compound & system & theory & remark & result \\
\hline
amorphous oxide with a metal composition of In:Ga:Zn = 2:1:3 & O atom (bonded to 1 In and 3 Zn; 2.50 Å from the defect) at interstitial H (charge -1; as a hydroxyl; nearest metals Zn at 2.3 Å, In at 2.5 Å, Zn at 2.6 Å, In at 2.8 Å and In at 2.8 Å) & r²SCAN & such values missed their lab check; a learned potential made the glass; it may ionize in a larger cell; metals trap two of the electrons, and in HSE06 such forms are almost never as stable as charge +1 & C_Q (e²qQ/h) of ¹⁷O 2.59 MHz; asymmetry parameter of the nuclear quadrupole interaction 0.23 \\
amorphous oxide with a metal composition of In:Ga:Zn = 2:3:1 & O atom (bonded to 3 In; 2.98 Å from the defect) at an O vacancy holding two H (charge +2; as one H on metal and a hydroxyl; the missing O was bonded to 2 In and 2 Ga; nearest metals Ga at 1.9 Å, Ga at 2.4 Å, In at 2.5 Å, In at 3.0 Å and In at 3.4 Å) & LAK on r2SCAN geometries & such values missed their lab check; a learned potential made the glass & C_Q (e²qQ/h) of ¹⁷O 5.83 MHz \\
amorphous Ga-Zn-O with Ga:Zn = 2:1 & O atom (bonded to 2 Ga and 1 Zn; 3.71 Å from the defect) at interstitial H (charge -1; as a hydroxyl; nearest metals Zn at 2.3 Å, Ga at 2.5 Å, Ga at 3.1 Å, Zn at 3.4 Å and Ga at 3.4 Å) & HSE06 on r2SCAN geometries & such values missed their lab check; a learned potential made the glass; metals trap two of the electrons & C_Q (e²qQ/h) of ¹⁷O 5.40 MHz \\
amorphous oxide with a metal composition of In:Ga:Zn = 4:1:1 & O atom (bonded to 4 In; 2.82 Å from the defect) at interstitial H (charge -1; as a hydroxyl; nearest metals Zn at 2.5 Å, In at 2.5 Å, In at 2.7 Å, In at 2.8 Å and In at 3.0 Å) & r²SCAN & such values missed their lab check; a learned potential made the glass; metals trap two of the electrons, and in HSE06 such forms are almost never as stable as charge +1; includes a lasting rearrangement of the glass & C_Q (e²qQ/h) of ¹⁷O 4.40 MHz; asymmetry parameter of the nuclear quadrupole interaction 0.83 \\